zinc-blende gallium arsenide, neutral As on the Ga site, As-rich case, periodic cell with 32 atoms by PET-OMat-S (machine-learned potential) -> formation energy 1.2 eV
SiGe2 (P3m1), neutral Ge vacancy (site 2 of 8), 36-atom cell, Ge-rich by r2SCAN meta-GGA (remark: doubtful) -> formation energy 3.7 eV
monoclinic Pb3ZrTi2O9 (#8), neutral Zr on the Pb site (5-fold site), 30 atoms per supercell, pure elements as reference by DFT (PBE) (remark: doubtful: it includes the strain energy of another functional's geometry) -> formation energy -2.2 eV
rhombohedral MoRe3S4Te4 (#160), neutral Mo on the Te site (next to 3 Re), 24 atoms per supercell, pure elements as reference by PW91 (remark: doubtful: it includes the strain energy of another functional's geometry) -> formation energy 3.0 eV
ZrTi3O8 (P1), neutral Li interstitial, 24-atom cell, from the pure elements by TPSS (remark: doubtful: it includes the strain energy of another functional's geometry) -> formation energy -0.4 eV
cubic ordered Sc0.25Al0.75N (#221), neutral Al on the Sc site, 32 atoms per supercell, pure elements as reference by DFT-LDA (remark: doubtful: it includes the strain energy of another functional's geometry) -> formation energy 0.2 eV
laitakarite (Bi4Se3) (R-3m), neutral C interstitial, 28-atom cell, Se-rich by PBE+D3(BJ) -> formation energy 3.9 eV
zinc-blende gallium nitride, neutral interstitial H atom, Ga-rich case, periodic cell with 32 atoms by WC (remark: doubtful: it includes the strain energy of another functional's geometry) -> formation energy 2.5 eV
rhombohedral Sr2LaRuO6 (#148), neutral La on the Sr site, 30 atoms per supercell, pure elements as reference by r2SCAN meta-GGA (remark: not the ground state; doubtful: it includes the strain energy of another functional's geometry) -> formation energy -1.6 eV
monoclinic LaTi3Si4 (#6), neutral Si vacancy defect (site 2 of 4), 32 atoms per supercell, pure elements as reference by PET-OMat-S (machine-learned potential) -> formation energy 1.0 eV
body-centered cubic lithium, neutral interstitial H atom, 54 atoms per supercell, pure elements as reference by r2SCAN meta-GGA -> formation energy -0.6 eV
wurtzite aluminum arsenide, neutral interstitial Al, As-rich case, periodic cell with 36 atoms by MACE-MPA-0 (machine-learned potential) -> formation energy 2.7 eV
trigonal Ta6CN2 (#149), neutral Ta vacancy defect, 27 atoms per supercell, pure elements as reference by PET-OMat-S (machine-learned potential) -> formation energy 3.3 eV
trigonal ordered Sn0.25Si0.75 (#164), neutral Si on the Sn site, Sn-rich case, periodic cell with 32 atoms by DFT (PBE) (remark: doubtful: it includes the strain energy of another functional's geometry) -> formation energy -0.8 eV
Si2GeSn (P-4m2), neutral Ge-on-Si antisite, 32-atom cell, from the pure elements by DFT (PBE) (remark: doubtful: it includes the strain energy of another functional's geometry) -> formation energy -0.1 eV
BiSb5Te9 (P1), neutral Sb vacancy (site 5 of 5), 30-atom cell, from the pure elements by r2SCAN+rVV10 (remark: doubtful: it includes the strain energy of another functional's geometry) -> formation energy 1.7 eV
trigonal AuGaTe2 (#156), neutral interstitial Ga, 36 atoms per supercell, pure elements as reference by DFT (PBE) (remark: doubtful: it includes the strain energy of another functional's geometry) -> formation energy 0.5 eV
rock-salt lithium hydride, neutral H vacancy defect, Li-rich case, periodic cell with 54 atoms by DFT-LDA -> formation energy 0.6 eV
rhombohedral Ga2NP (#160), neutral N on the P site, 28 atoms per supercell, pure elements as reference by DFT (PBEsol) -> formation energy -0.7 eV
rhombohedral AlBNSb (#160), neutral Sb vacancy defect, 28 atoms per supercell, pure elements as reference by DFT (PBEsol) -> formation energy 1.0 eV
trigonal ordered AlAs0.5Sb0.5 (#156), neutral Al vacancy defect (next to 3 As and 1 Sb), 36 atoms per supercell, pure elements as reference by SevenNet-0+D3(BJ) (machine-learned potential) -> formation energy 1.7 eV
orthorhombic ordered Hf0.5Ti0.5Si2 (#38), neutral Ti on the Hf site, 30 atoms per supercell, pure elements as reference by rev-vdW-DF2 (remark: doubtful: it includes the strain energy of another functional's geometry) -> formation energy 0.2 eV
tetragonal RhCuAl4 (#97), neutral Al on the Cu site, 24 atoms per supercell, pure elements as reference by PW91 (remark: doubtful: it includes the strain energy of another functional's geometry) -> formation energy 0.4 eV
trigonal ordered MoS1.5Te0.5 (#156), neutral interstitial Mo, 24 atoms per supercell, pure elements as reference by r2SCAN+rVV10 (remark: doubtful: the cells may differ in a second way, such as a distortion that only some of them made, so their differences needn't come from the stated change) -> formation energy 3.0 eV
In3GaSe4 (P3m1), neutral In vacancy (site 3 of 3), 32-atom cell, from the pure elements by PBE+D3(BJ) (remark: doubtful) -> formation energy 2.5 eV
fluorite-type CoSi2 (Fm-3m), neutral Si-on-Co antisite, 24-atom cell, Si-rich by MACE-MPA-0 (machine-learned potential) -> formation energy 1.5 eV
monoclinic Sr2HfSnO6 (#12), neutral O vacancy defect (3-fold site), 30 atoms per supercell, pure elements as reference by MACE-MPA-0 (machine-learned potential) -> formation energy 5.1 eV
monoclinic ordered Bi2Se1.5Te1.5 (#6), neutral Bi vacancy defect (site 3 of 8), 40 atoms per supercell, pure elements as reference by PBE+D3(BJ) -> formation energy 2.7 eV
Zr3NbN4 (I4/mmm), neutral Zr vacancy (site 2 of 3), 32-atom cell, from the pure elements by DFT (PBE) (remark: doubtful) -> formation energy 2.9 eV
Ga5P3AsSb (Cm), neutral Ga vacancy (site 5 of 5), 30-atom cell, from the pure elements by DFT (PBEsol) (remark: doubtful) -> formation energy 1.6 eV
willemite-II silicon nitride (#220), neutral interstitial H atom, N-rich case, periodic cell with 28 atoms by WC (remark: doubtful: it includes the strain energy of another functional's geometry) -> formation energy 3.0 eV
monoclinic Li2Zn (#8), neutral Li vacancy defect (site 1 of 2), Zn-rich case, periodic cell with 27 atoms by DFT (PBE) -> formation energy 0.6 eV